AlGa2In2As5 [R3m, #160] | r2SCAN meta-GGA (remark: doubtful: it includes the strain energy of another functional's geometry) | formation energy: -0.43 eV per atom